With PBE, we obtain for C_N (site 6 of 8) in monoclinic ordered Ge0.5Si2.5N4 (Pm, no. 6) (sublattice concentration 1/24) a theoretical widest band gap in the vicinity of the Fermi level of 2.761 eV and a theoretical energy separation between the highest filled and lowest empty states of 0.627 eV. With HSE03, we obtain for trigonal Al1 Ga5 N6 (P3m1, no. 156) a theoretical widest band gap in the vicinity of the Fermi level of 3.246 eV and a theoretical energy separation between the highest filled and lowest empty states of 3.246 eV.